First-principles data

r2SCAN+D3(BJ) predicts that a substitutional Mo impurity at the Nb site in HfTaNbC3 (space group I4mm) (sublattice concentration 1/5) has a density of states within about 0.4 eV of the Fermi level of 0.291 states/eV per atom.
DFT-LDA gives a substitutional W impurity at the Mo site (next to 5 Ge and 4 Si) in MoGeSi (space group Pmn21) (25% W-doped) a density of states within about 0.4 eV of the Fermi level of 0.124 states/eV per atom.